Simulation summary

Ti-site-substituted CaTiO3 in the perovskite structure (1 Ce per 8 f.u.) (relaxed to zero stress, space group P1, pseudocubic a ≤ b ≤ c, monodomain at 0 K, strain clamped) was studied in DFT-LDA (remark: the same calculation in r2SCAN+rVV10 missed its lab check; seems to include a switch that may be irreversible; the cell is polar, so this may be a frozen ferroelectric's response; r2SCAN+rVV10 overestimates undoped CaTiO3's permittivity), where its permittivity between fields of ±1 MV/cm (along a) equals 157, its polarization induced by 1 MV/cm (along a, in the stiffer sense) equals 12.11 μC/cm², its energy density stored at 1 MV/cm (along a, in the stiffer sense) equals 3.24 J/cm³, its polarization induced by 1 MV/cm (along a, in the softer sense) equals 15.45 μC/cm² and its energy density stored at 1 MV/cm (along a, in the softer sense) equals 9.20 J/cm³.
CH3CH2I adsorbed on Ru(0001) precovered with 1.3 dmpd per nm² (1.59 nm² cell, dmpd: 2,4-dimethylpentadienyl) was studied in RPBE//rev-vdW-DF2 (remark: the same calculation in rev-vdW-DF2 missed its lab check on clean surfaces), where its adsorption energy (negative if bound) equals -0.24 eV.
Within scalar-relativistic CCSD(T), an isolated Mn⁰–Tc⁰ atom pair (head-on impact, CM-frame energies, lowest electronic state obtained) (remark: not checked against measurements; a point of its curve is missing) is found to have a distance of closest approach (at 30 eV) of 1.214 Å.
Within ωB97M-V/SMD//B3LYP-D4, Si–H bond cleavage by H2O in the SiH(GeH3)(OH)–H cluster model of SiGe in aqueous solution (in neat water with 3 additional explicit waters, associative route) (remark: this method missed its lab check) is found to have a Gibbs energy of the reactant complex relative to the separated reactants (25 °C) of 16.2 kJ/mol, a Gibbs energy of the first transition state relative to the separated reactants (Si-O forms and 2 H transfers, 25 °C) of 87.5 kJ/mol, a Gibbs energy of the intermediate relative to the separated reactants (adduct, 25 °C) of 84.6 kJ/mol, a Gibbs energy of the second transition state relative to the separated reactants (Si-H breaks and H transfer, 25 °C) of 108.2 kJ/mol and a Gibbs energy of the product complex relative to the separated reactants (25 °C) of -69.1 kJ/mol.
The reaction Si-O + CH3OH → Si-OCH3 + H-O of one molecule with one Si-O bond in amorphous Si2N2O network (one representative site, d(Si–O) = 1.64 Å, ∠Si–O–Si = 114°, attacked Si bound to 1 O + 3 N, leaving O to 2 Si) was studied in PBE0-D3(BJ) on r²SCAN+rVV10 geometries (remark: a learned potential made the glass; the attacked bond doesn't fully break), where its calculated gap of the cell at Γ (in the product) equals 5.08 eV.
O interstitial near the amorphous Al2O3/amorphous SiO2 interface (on the a-Al2O3 side, 5.5 Å from interface 2, bonds: 1 O at charge +2, 2 Al at charge -2) was studied in r2SCAN meta-GGA (remark: one site in one model; includes a wider rearrangement of the stack; the defect moves or rebonds away from this site; not converged with the cell's size; its depth differs with its charge; the same calculation in HSE06 missed its lab check), where its effective correlation energy U (charge 0) equals 1.19 eV and its effective correlation energy U (charge -1) equals -0.82 eV.
A B atom (in B2H5; bonded to 3 H and B, and to N of the surface; B-B 1.85 Å, B-surface N 1.54 Å) of reacted B2H6 (split into B2H5 (on N and Si) and H (on Si)) on adsorbate-free β-Si3N4(0001) (coverage = 0.67/nm2) was studied in r²SCAN on r²SCAN+rVV10 geometries (remark: the surface is metastable, as it has a lower form; other products may be lower), where its Bader charge of B (ground state) equals 1.89 e, its Bader charge of B (with the core hole, counting its charge) equals 0.27 e and its adsorbate's gain of Bader electrons with the core hole (which overstates the charge transfer) equals 0.73.
S on O's site next to a vacancy of Zn in wurtzite ZnO [P63mc] (charge -1, spin 1/2, about Cs symmetry, nucleus: S with 3 Zn at 2.30 to 2.31 Å, part of the defect and with the most spin) was studied in HSE06 hybrid DFT (remark: this charge is never the stable one), where its quadrupole coupling eQVzz/h of ³³S equals -30.8 MHz, its field-gradient asymmetry η equals 0.02, its net spin on the atom (in its Voronoi cell) equals 0.558 electrons, its net s spin on the atom (in its PAW sphere) equals 0.026 electrons, its net p spin on the atom (in its PAW sphere) equals 0.353 electrons and its net d spin on the atom (in its PAW sphere) equals -0.001 electrons.